orthorhombic (oIII, Pca2_1) ZrO2 with 4.69% of its oxygen sites left vacant without charge compensation, stress-free, Zr32O61 cell, single domain, axis 1 the long one and 3 along the polarization as counted from fluorite
functional: r²SCAN
remark: not checked against measurements
piezoelectric constant d33: -4.6 pm/V
piezoelectric constant d31: -2.1 pm/V
piezoelectric constant d32: -2.7 pm/V
piezoelectric constant d15: -3.0 pm/V
piezoelectric constant d24: 8.3 pm/V
piezoelectric constant d33,f of a clamped film (along c): -6.17 pm/V

polar orthorhombic (Pca21) ZrO2 with Sc on 3.12% of the cation sites and Nb on 3.12% of the cation sites, stress-free, one quasi-random Zr30ScNbO64 cell, single domain, axis 1 the long one and 3 along the polarization as counted from fluorite
functional: r2SCAN+rVV10
remark: not checked against measurements
piezoelectric constant d33: -2.6 pm/V
piezoelectric constant d31: -3.0 pm/V
piezoelectric constant d32: -3.1 pm/V
piezoelectric constant d15: -3.2 pm/V
piezoelectric constant d24: 8.5 pm/V
piezoelectric constant d33,f of a clamped film (along c): -4.46 pm/V

(Zn, Ti)-codoped w-AlN with Zn on 4.17% and Ti on 4.17% of cation sites, stress-free, one quasi-random Al44Zn2Ti2N48 cell, single domain
functional: r2SCAN+rVV10
remark: this method missed its lab check
piezoelectric constant d33: 5.7 pm/V
piezoelectric constant d31: -2.3 pm/V
piezoelectric constant d15: -2.5 pm/V
piezoelectric constant d33,f of a clamped film (along c): 4.28 pm/V

orthorhombic Pca2_1 ZrO2 with Al and Y on 3.12% and 3.12% of the cation sites and compensating V_O on 1.56% of the O sites, stress-free, one quasi-random Zr30AlYO63 cell, single domain, axis 1 the long one and 3 along the polarization as counted from fluorite
functional: GGA-PBEsol
remark: not checked against measurements
piezoelectric constant d33: -2.6 pm/V
piezoelectric constant d31: -2.9 pm/V
piezoelectric constant d32: -2.8 pm/V
piezoelectric constant d15: -2.9 pm/V
piezoelectric constant d24: 11.6 pm/V
piezoelectric constant d33,f of a clamped film (along c): -4.32 pm/V

(Mg, Ti)-codoped w-GaN with Mg on 25% and Ti on 25% of cation sites, stress-free, one quasi-random Ga24Mg12Ti12N48 cell, single domain
functional: r2SCAN+rVV10
remark: this method missed its lab check
piezoelectric constant d33: 8.8 pm/V
piezoelectric constant d31: -3.5 pm/V
piezoelectric constant d15: -2.7 pm/V
piezoelectric constant d33,f of a clamped film (along c): 5.51 pm/V

(B, Gd)-codoped w-AlN with B on 12.5% and Gd on 12.5% of cation sites, stress-free, one quasi-random Al36B6Gd6N48 cell, single domain
functional: GGA-PBEsol
remark: the same calculation in r2SCAN+rVV10 missed its lab check
piezoelectric constant d33: 10.4 pm/V
piezoelectric constant d31: -4.7 pm/V
piezoelectric constant d15: -6.1 pm/V
piezoelectric constant d33,f of a clamped film (along c): 6.08 pm/V

GaN (wurtzite), Sc content 4.17% of cation sites, stress-free, one quasi-random Ga46Sc2N48 cell, single domain
functional: LDA
remark: the same calculation in r2SCAN+rVV10 missed its lab check
piezoelectric constant d33: 3.3 pm/V
piezoelectric constant d31: -1.7 pm/V
piezoelectric constant d15: -3.5 pm/V
piezoelectric constant d33,f of a clamped film (along c): 2.33 pm/V

GaN (wurtzite), B content 25% of cation sites, stress-free, one quasi-random Ga36B12N48 cell, single domain
functional: LDA
remark: the same calculation in r2SCAN+rVV10 missed its lab check
piezoelectric constant d33: 0.6 pm/V
piezoelectric constant d31: -0.9 pm/V
piezoelectric constant d15: -2.0 pm/V
piezoelectric constant d33,f of a clamped film (along c): 0.16 pm/V